Simulation summary

* Zn12Ag3Ti [No. 123], Al_Zn (site 2 of 5), with 4.17% aluminum: GGA-PBEsol DOS near EF (about ±0.4 eV) 0.320 states/eV per atom
* Pt2ThB2C [No. 139]: HSE DOS near EF (about ±0.2 eV) 0.329 states/eV per atom
* BiSrO3 [No. 146]: optB88-vdW calculated max. energy gap near EF 1.687 eV, calculated E_gap (HOMO-LUMO) 1.687 eV
* Zn6Cu5Pd [No. 65], (010) slab, film 5.7 angstroms in thickness: r²SCAN mean distance to the closest neighbouring atom 2.539 angstrom, slab thickness d between the centres of the outermost atoms 4.012 angstrom, shortest interatomic contact 2.486 angstrom